Calculated properties

| formula | symmetry | functional | energy of mixing from LiO and NaO in the P-6m2 structure [meV/atom] |
|---|---|---|---|
| hexagonal ordered Na0.5Li0.5O | #187 | HSE06 | 193.1 |